Computed values

According to r2SCAN meta-GGA, MgGePb$_2$N$_4$ in Ama2, No. 40 (remark: doubtful: it includes the strain energy of another functional's geometry) has an energy relative to the ordered I$\bar{4}$ structure of 29.04 meV/atom.

At the DFT-LDA level, Ge9Si in I-4m2 (remark: without LO-TO splitting) shows a highest-frequency Γ mode without LO–TO splitting of 394 cm-1.

According to GGA-PBE, PdNi in P$\bar{6}$m2, No. 187 (FM state) has an E$_{form}$ of 0.09 eV/atom.

At the DFT-LDA level, WMoO$_6$ in Pmm2, No. 25 (-0.75% uniaxial strain parallel to [001]) shows an energy relative to the unstrained structure of 0.664 meV/atom and an applied uniaxial stress (σ > 0 for tension) of -2.105 GPa.

At the PET-MAD-S 1.6 (machine-learned potential) level, TaNbN$_2$ in P$\bar{6}$, No. 174 shows a bulk modulus of 281 GPa.

According to GGA-PBEsol, Cd$_3$SeTe$_2$ in I$\bar{4}$m2, No. 119 ([100] axis strained by -3.6%, remaining dimensions unchanged) has an average nearest-neighbor distance ⟨d$_{NN}$⟩ of 2.699 angstrom, a smallest first-neighbour distance of cadmium of 2.631 angstrom and a longest Cd–neighbour distance in the first coordination sphere of 2.767 angstrom.

Experiment gives Fe (Im-3m) a shear modulus of 80.26 GPa (alpha, bcc), a Young's modulus of 207 GPa (α, bcc, 298 K), a C11 of 233.1 GPa (single crystal, 300 K), a C12 of 146 GPa (α, 298 K) and a C44 of 114 GPa (single crystal, 300 K). At the MEAM (force field) level, elemental iron (Fe) in Im$\bar{3}$m, No. 229 (relaxed from Fmmm) shows a Voigt–Reuss–Hill shear modulus of 86.20 GPa, a Young's modulus (Voigt–Reuss–Hill average) of 221.9 GPa, a C$_{11}$ of 242.3 GPa, a C$_{12}$ of 139.0 GPa, a C$_{44}$ of 121.5 GPa and a structural energy difference ΔE relative to the bcc phase of 0.00 meV/atom.

According to GGA-PBE, Al$_3$PAsSb in P3m1, No. 156 (external pressure of 4 GPa) has a reciprocal of the direction-averaged inverse hole effective mass of 0.257 m_0.

At the r2SCAN meta-GGA level, SnCu3O4 in P2/m (at 1.5 GPa) shows a volume per atom of 12.3 Å^3/atom.

At the DFT-LDA level, K$_2$SrSnCl$_6$ in P4/mmm, No. 123 (remark: doubtful: it includes the strain energy of another functional's geometry) shows an E$_{form}$ of -1.87 eV/atom.

At the GGA-PBEsol level, CrTiCN in Cm, No. 8 (+1.2% [001]/[010] shear strain) shows a net spin moment of 0.00 μB/atom.

At the LAK level, KLiTa$_2$O$_6$ in Pmm2, No. 25 shows an electron effective mass m* of 0.52 m_0.

At the GGA-PBE level, hcp Tm in P63/mmc (-3% uniaxial strain along [11-20]) (remark: doubtful) shows a N(E) within ~0.2 eV of E$_F$ of 11.01 states/eV per atom.

According to DFT-LDA, SnCd3Se2Te2 in Pm (on the lattice of SnGe3Se2Te2) has a N(E) within ~0.2 eV of E$_F$ of 0.205 states/eV per atom.

According to PET-OMat-S (machine-learned potential), TbCoGa$_5$ in P4/mmm, No. 123 (+3.6% (100) biaxial strain) has a volume per atom of 18.4 Å^3/atom.

According to r2SCAN meta-GGA, Ta$_3$Zr$_2$C$_5$ in I4/mmm, No. 139 has a volume per atom of 11.9 Å^3/atom.